Calculated properties

HSE06 hybrid DFT run on GeSe2 (Fdd2), (010) facet, top layer Ge, then Se, from the bulk band edges finished: electron affinity = 3.67 eV
r2SCAN meta-GGA run on Sr6Sc2Al4O15 (C2), (100) surface, ending in Sr over O, from the bulk band edges finished: electron affinity = -2.07 eV